Calculations on a B(C) center (site 3 of 5) in ordered Sn0.2Si0.8C (space group P3m1, No. 156) (1 of 15 replaced) with GFN1-xTB (tight binding) yield a calculated largest eigenvalue gap in the neighborhood of the Fermi level of 1.528 eV and a calculated energy separation between the highest filled and lowest empty states of 0.000 eV.

Calculations on a (110) slab of ZnTi2Si (space group Pmmm, No. 47) (4.5 Å thin film) with PBEsol yield a density of states N(E) averaged over approximately EF ± 0.2 eV of 1.166 states/eV per atom.

With PBE, we obtain for a (11-20) slab of ordered Sc0.75Al0.25N (space group R-3m, No. 166) (4.7 Å thin film) an average nearest-neighbor distance ⟨dNN⟩ of 2.066 Å, a slab thickness between the outermost nuclei of 3.110 Å and a min. internuclear distance of 1.898 Å.

With PBE, we obtain for CoNiGeSi (space group P21/m) an enthalpy of formation of -0.40 eV/atom.